Calculated properties

Crystal, Symmetry, System, Functional, Remark, Result
the gas-phase abstraction Rh(cod)Cp + H → Rh(cyclo[CH2CH2CHCHCH2CHCHCH])Cp + H2, -, "cod: 1,5-cyclooctadiene", transition-state theory with Eckart tunneling on PW6B95-D3(BJ)//ωB97X-D3(BJ), not checked against measurements, log₁₀[k∞(100 °C)/(cm³ molec⁻¹ s⁻¹)] -11.5; log₁₀[k∞(200 °C)/(cm³ molec⁻¹ s⁻¹)] -11.3; log₁₀[k∞(300 °C)/(cm³ molec⁻¹ s⁻¹)] -11.2; log₁₀[k∞(400 °C)/(cm³ molec⁻¹ s⁻¹)] -11.0
"InGaZnO₄ (amorphous, low density, 5.53 g/cm³)", -, "O atom (bonded to 2 In and 2 Zn at 1.89 to 2.19 Å), quenched structure 4, no defects", HSE06 on r2SCAN geometries, such values missed their lab check; a learned potential made the glass, nuclear quadrupole coupling constant C_Q of ¹⁷O -1.64 MHz
reaction of HCl with TiF₃–OTi(OH)₃ (model compound for TiO₂) that cleaves the Ti–O linkage in aqueous solution, -, "microsolvated by 3 additional H2O, c(preassociated etchant) = 1 mol/L, entering ligand first adds to the metal center", PBE0-D3(BJ)/SMD//B3LYP-D4, "this method missed its lab check; the change with temperature is unreliable; the metal has fewer neighbors than in many solids, so may react far more easily than its film; the metal may hold too few waters; ωB97M-V's barriers on metals are below measured ones; forms with a further bridge, which can be much lower, were left out", "log10 k (Eyring, per bond, k in s⁻¹, 80 °C, 1 M preassociated etchant) 4.9"
CH₃CH(CH₃)NC(CH₃)N(a) → CH₃CH(CH₂)NC(CH₃)N(a) + H(a) on CoAl(110)-Al/Co, -, -, rev-vdW-DF2, -, "C-H bond length in the transition state (breaking bond) 1.47 Å; abs(ν_imag) at the TS, rigid slab 950 cm⁻¹; net Bader charge of the adsorbate at the transition state -1.66 e; ZPE correction to the forward barrier -0.16 eV"
tetragonal Nb₃Si, -, -, rev-vdW-DF2, -, "phonon cutoff frequency ν_max, excluding LO–TO splitting 411 cm⁻¹; phonon zero-point energy 0.040 eV per atom; molar vibrational entropy at 298 K (per mole of formula units) 111.5 J/(mol K)"
one Ca atom on defect-free freestanding single-layer 1H-NbS₂, -, -, RPBE on rev-vdW-DF2 geometries, not checked against measurements, penetration barrier through the sheet from the landing site 4.84 eV
CH₂C(O)CHC(CH₂)O* → CH₂C(O)CHC(CH)O* + H* on Rh(111) precovered with 6.0 CO/nm², -, supercell area of 1.01 nm², harmonic transition-state theory on RPBE//rev-vdW-DF2, -, "log10(k1/s⁻¹), forward step, T = 200 °C 1.7; log10(k1/s⁻¹), forward step, T = 300 °C 3.7; log10(k1/s⁻¹), forward step, T = 400 °C 5.1; log10 kb (s⁻¹ per site, unit coverages) at 300 °C 3.7"
pristine ruthenium (0001) substrate, -, "surface Ru atom (bonded to 9 Ru, and to O and C of the adsorbate; level with the adsorbate-free surface's top heavy atom) beside reacted RuCpEt(CO)2 (split into C8H10ORu (on Ru) and CO (on Ru)), 0.99 nm⁻² coverage", r2SCAN+rVV10, other products may be lower, shortest Ru–Ru bond length 2.58 Å; longest Ru-Ru bond distance 2.75 Å; surface–adsorbate Ru–O bond length 2.32 Å; surface–adsorbate Ru–C bond length 2.61 Å
Si(001)-(2×1):H, -, "reaction Si2H6(g) + H* → Si2H5* + H2(g) (exchange with a surface group; the molecule's Si atom gives one of its own H atoms to the leaving group, and takes the surface's) at a surface Ge atom next to Si, 2.36 nm² supercell", transition-state theory on RPBE//r2SCAN+rVV10, not checked against measurements, "log₁₀ of the rate of crossing the barrier from the gas, per free site, in s⁻¹, at p = 1 Torr and T = 400 °C -13.7; log₁₀ of the rate of crossing the barrier from the gas, per free site, in s⁻¹, at p = 1 Torr and T = 600 °C -9.6; log₁₀ of the rate of crossing the barrier from the gas, per free site, in s⁻¹, at p = 1 Torr and T = 800 °C -7.0; log₁₀ of the rate of crossing the barrier from the gas, per free site, in s⁻¹, at p = 1 Torr and T = 1000 °C -5.2"
zirconium trialuminide, I4/mmm, "Zr_Al, D0_23-ordered, aluminum site at Wyckoff 4e", r2SCAN meta-GGA, -, defect relaxation volume (200-site supercell) 10.6 Å3; distance from the point-defect atom to the closest aluminum atom 2.87 Å; distance of the Zr defect atom from the centre of its site 0.19 Å; Bader charge on the Zr point-defect atom 0.65 e
bond scission in a free Pt(CO)₂(PF₃) molecule to form Pt(CO)(PF₃) and CO, -, -, r2SCAN-D4//ωB97X-D3(BJ), not checked against measurements, 0 K bond dissociation energy 1.39 eV
one Cr atom on free-standing monolayer 1H-WSe2 with two neighbouring Se vacancies in the upper face, -, "where it lands from above, in a periodic sheet of 79 atoms", r2SCAN+rVV10, -, HOMO energy referenced to vacuum at the atom-bearing face -4.85 eV; LUMO energy relative to the vacuum level on the atom's side -4.23 eV